Computed values

A film, in (001) orientation, of CuTi (about 12 Å thick, with Zr for the outermost Ti) was studied in DFT-PBE, where its average nearest-neighbor distance equals 2.626 Å, its vertical distance between the top and bottom atoms equals 10.48 Å and its shortest interatomic distance between a substituted site and the remainder of the film equals 2.754 Å. The (10-10) facet of NiAs-type titanium monosulfide (5.6 Å film) was studied in DFT-PBE, where its average nearest-neighbor distance equals 2.425 Å, its extent of the slab's atomic coordinates along the surface normal equals 4.728 Å and its minimum atomic pair distance r_min equals 2.408 Å. Within DFT-r2SCAN, the (11-20) surface of InGaAlAs3 [P3m1] (6.2 Å film) is found to have an average nearest-neighbor distance of 2.470 Å, an extent of the slab's atomic coordinates along the surface normal of 4.862 Å and a minimum atomic pair distance r_min of 2.420 Å. The (11-20) facet of As2CCa2Y2 [P-6m2] (6.2 Å film) was studied in DFT-PBEsol, where its average nearest-neighbor distance equals 2.553 Å, its extent of the slab's atomic coordinates along the surface normal equals 4.673 Å and its minimum atomic pair distance r_min equals 2.222 Å. Within PBE+D3(BJ), a sheet of TaRhTe4 [Pmn21] (1 layer) is found to have an average nearest-neighbor distance of 2.695 Å, a vertical distance between the top and bottom atoms of 4.024 Å, an a-axis length of 3.723 Å and a length of lattice vector b of 12.47 Å. The (11-20) surface of MgSnN2 [R3m] (6.8 Å film) was studied in DFT-PBEsol, where its average nearest-neighbor distance equals 2.011 Å, its extent of the slab's atomic coordinates along the surface normal equals 5.303 Å and its minimum atomic pair distance r_min equals 1.943 Å. The (11-20) facet of CdPbSSe [R3m] (8.2 Å film) was studied in DFT-PBEsol, where its average nearest-neighbor distance equals 2.596 Å, its extent of the slab's atomic coordinates along the surface normal equals 6.925 Å and its minimum atomic pair distance r_min equals 2.513 Å. A freestanding sheet of MoSeTe [P6_3mc] (2 layers) was studied in rev-vdW-DF2, where its average nearest-neighbor distance equals 2.606 Å, its vertical distance between the top and bottom atoms equals 10.29 Å and its average layer-to-layer distance equals 6.807 Å. Within DFT-PBEsol, a film, in (010) orientation, of tantalum pentoxide (about 13 Å thick, with Se for the outermost O) is found to have an average nearest-neighbor distance of 2.108 Å, a vertical distance between the top and bottom atoms of 13.69 Å and a shortest interatomic distance between a substituted site and the remainder of the film of 2.558 Å. The (110) surface of zinc-blende CdSe [F-43m] (4.4 Å film) was studied in DFT-PBE, where its average nearest-neighbor distance equals 2.594 Å, its extent of the slab's atomic coordinates along the surface normal equals 2.608 Å and its minimum atomic pair distance r_min equals 2.594 Å. The (11-20) facet of Ga2NP [R3m] (7.0 Å film) was studied in DFT-PBEsol, where its average nearest-neighbor distance equals 2.008 Å, its extent of the slab's atomic coordinates along the surface normal equals 6.338 Å and its minimum atomic pair distance r_min equals 1.874 Å. Within DFT-PBEsol, the (11-20) surface of In2NAs [P3m1] (3.9 Å film) is found to have an average nearest-neighbor distance of 2.183 Å, an extent of the slab's atomic coordinates along the surface normal of 3.195 Å and a minimum atomic pair distance r_min of 2.049 Å. Within DFT-PBEsol, the (010) surface of Ge2NPO [Cc] (12.4 Å film) is found to have an average nearest-neighbor distance of 1.899 Å, an extent of the slab's atomic coordinates along the surface normal of 11.21 Å and a minimum atomic pair distance r_min of 1.755 Å. A sheet of SnGeBi4Te8 [Cm] (2 layers) was studied in r²SCAN+D3(BJ), where its average nearest-neighbor distance equals 3.019 Å, its vertical distance between the top and bottom atoms equals 25.77 Å and its average layer-to-layer distance equals 14.37 Å. The (11-20) facet of C2NbZr [R-3m] (4.8 Å film) was studied in DFT-PBEsol, where its average nearest-neighbor distance equals 2.183 Å, its extent of the slab's atomic coordinates along the surface normal equals 3.164 Å and its minimum atomic pair distance r_min equals 2.147 Å. Within DFT-PBEsol, the (11-20) facet of Co2NiSi6 [P-3m1] (3.8 Å film) is found to have an average nearest-neighbor distance of 2.271 Å, an extent of the slab's atomic coordinates along the surface normal of 2.081 Å and a minimum atomic pair distance r_min of 2.252 Å.